Calculated properties

ScTi2Nb3Mo3Ga3 in Cmm2; DFT-r2SCAN; DOS near EF (about ±0.4 eV) 0.527 states/eV per atom; Γ-point frequency of the computational cell's topmost phonon branch 290.8 1/cm; formation energy referenced to the P4mm phases of TiNbMoGa and ScNbMoGa 6.148 meV atom⁻¹
Ga₆N₂P₂SbAs in P1, cell parameters taken from Al₆N₂P₂SbAs; DFT (LDA); DOS near EF (about ±0.4 eV) 0.070 states/eV per atom